Computed values

When MgCaAsH (P3m1) is calculated with DD-r2SCANH with spin-orbit coupling, the excess of the least direct gap over the band gap by DD-r2SCANH is 0.88 eV.
When Ba2SnNbO6 (Fm-3m) is calculated with r2SCAN, the net magnetic moment is 0.0 μB per atom.
We ran HSE06 on NaLiZnSe2 (P3m1) and found that its calculated least direct gap is 2.18 eV, its density is 3.97 g/cm³ and its energy above competing phases is -13 meV/atom.
We ran r2SCAN on Ti2Ni3Si (P63/mmc) and found that its largest atomic moment is 0.57 μB, its magnetisation is 0.26 T and its size of the spin polarisation at Fermi level is 42 %.